When the reaction [C4H9S]* + Hf(NMe2)4 → NMe2* + [C4H9S]Hf(NMe2)3 (Hf(NMe2)4 = tetrakis(dimethylamido)hafnium) at a full inhibitor layer of butanethiol (bound by BuSH + OH* → C4H9S* + H2O; 5.7 per nm²), less one molecule per cell, on Co native oxide surface model: wurtzite CoO(0001), 5.7 OH/nm², all bridging (simulation cell cross-section 1.40 nm²) is calculated with rev-vdW-DF2//r2SCAN+rVV10 (remark: not checked against measurements; from a constrained structure, not a true saddle; this method nearly closes the oxide's gap), the TS energy relative to separated reactants is 4.47 eV and the surface reaction barrier starting from the adsorbed state is 4.94 eV. When a Pt(Si) center in zinc-blende SiGe (chemically ordered alloy, total spin moment of 1 μ_B in the +1 charge state and 2 μ_B in the 0 charge state) is calculated with DD-r2SCAN (remark: the same atoms are lower as another defect; the spin is unsure; such values missed their lab check), the relaxation energy in charge state +1, from the equilibrium geometry of charge state 0 is 0.09 eV, the S (q = +1, from the q = 0 geometry) is 6.1, the effective phonon energy at charge +1, +1/0 configuration coordinate is 14 meV, the relaxation energy in charge state 0, from the equilibrium geometry of charge state +1 is 0.10 eV, the S (q = 0, from the q = +1 geometry) is 6.8 and the effective phonon energy at charge 0, +1/0 configuration coordinate is 15 meV. When the reaction [C2H3O]* + Hf(NMe2)4 → NMe2* + [C2H3O]Hf(NMe2)3* (Hf(NMe2)4 = tetrakis(dimethylamido)hafnium) at a full inhibitor layer of acetic acid (bound by AcOH → C2H3O* + O* + ½ H2; 3.9 per nm²) on clean (110) facet of Mo (simulation cell cross-section 1.54 nm²) is calculated with r2SCAN+rVV10 (remark: not checked against measurements), the TS energy relative to separated reactants is -0.07 eV, the surface reaction barrier starting from the adsorbed state is 0.87 eV and the energy of the adsorbed products relative to the separated reactants is -0.66 eV. When the solute In on the (111) surface of cubic Pd (Fm3̄m) (vicinal (332) face without reconstruction, 12.7 Å terraces separated by close-packed B ledges (triangular microfacets), one In solute per 8.2 Å of ledge, replacing an outermost-layer Pd atom at the foot of the ledge) is calculated with DFT (PBEsol), the vertical position with respect to the bulk-terminated step edge (positive upward) is -2.08 Å, the in-plane offset Δx from the unrelaxed step edge in the step-down direction is 0.90 Å and the minimum In-Pd distance is 2.70 Å. We ran vdW-DF2 on NMe3 adsorbed on Ir(111), with a quarter layer of O in fcc hollows (2×2) (not dissociated, surface concentration 0.98E14 cm-2) (remark: not checked against measurements) and found that its Ead (negative values indicate attraction to the surface) is -1.05 eV. We ran r2SCAN meta-GGA on an added Zn atom in organosilicate glass (SiCOH), methyl-to-silicon ratio 2:3 (charge q = 0, average of all cells) (remark: the glass is a bond-switching model) and found that its Bader net charge qB of Zn at the top of the migration barrier is 0.25 e, its M_tot (migration transition state) is 0 Bohr magnetons, its distance from Zn to its nearest atom at the transition state of migration is 2.34 Å and its strain energy of the glass at the transition state of migration is 1.33 eV. We ran RPBE//r2SCAN+rVV10 on the reaction O-GaMe2* + O → O-GaMe(CH2)* + OH (hydrogen abstraction by a radical; following O-H* + GaMe3 → O-GaMe2* + CH4; the grafted Ga is bonded to one O and one OH of the surface) on hydroxylated β-Ga2O3(010), with 5.8 terminal OH and 5.8 bridging OH per nm² (1.37 nm² cell) (remark: not checked against measurements; its electronic state is in doubt) and found that its reaction energy from separated reactants to adsorbed products, before desorption is -0.70 eV and its product desorption energy is 0.38 eV. We ran r2SCAN+rVV10//rev-vdW-DF2 on the reaction Mo(NH2)Cp2* → MoCp2* + NH2* on Mo/N-terminated β-Mo2N(001) (remark: this method puts whole depositions too far uphill) and found that its reaction energy at infinite separation of the adsorbed species is -0.33 eV. When O on C's site next to a vacancy of C in 4H-SiC (P63mc) (4H polytype, charge -1, spin 1/2, on the hexagonal site of C and the quasi-cubic site of C, about Cs symmetry, nucleus: Si with 3 C at 1.89 to 1.94 Å and 1 Si at 2.30 Å, 2.3 Å from the atom with the most spin) is calculated with DD-PBE0 on HSE06 geometries (remark: the isotropic part lacks core polarization), the ²⁹Si isotropic hf coupling (Axx + Ayy + Azz)/3 is 21.2 MHz and the anisotropic HF interaction constant b for ²⁹Si (defined by A∥ = a + 2b) is 1.49 MHz. We ran r2SCAN+rVV10 on trichloro(cyclopentadienyl)hafnium adsorbed on a full inhibitor layer of acetic acid (bound by AcOH → C2H3O2* + ½ H2; 7.6 per nm²) on bare Ru(0001) (1.57 nm² cell) (remark: not checked against measurements) and found that its molecular ΔE_ads (negative for binding) is -0.46 eV. We ran r2SCAN meta-GGA on a Cl(O) center in bixbyite In₂O₃ (charge state +1) and found that its average partial charge from Bader analysis of 2 oxygen atoms 3.0 Å away from the defect center is -1.28 e, its average partial charge from Bader analysis of 2 oxygen atoms 3.1 Å away from the defect center is -1.28 e, its net atomic charge from Bader analysis for one O atom 3.3 Å from the center of the defect is -1.28 e, its net atomic charge from Bader analysis for one O atom 3.4 Å from the center of the defect is -1.29 e, its average partial charge from Bader analysis of 2 oxygen atoms 3.6 Å away from the defect center is -1.28 e and its net atomic charge from Bader analysis for one O atom 4.3 Å from the center of the defect is -1.27 e. When the gas-phase dissociative electron attachment e⁻ + Co(MeCp) → Co⁻ + MeCp is calculated with r2SCAN-D4//ωB97X-D3(BJ) (remark: not checked against measurements), the thermodynamic energy threshold E_thr at 0 K is 1.80 eV.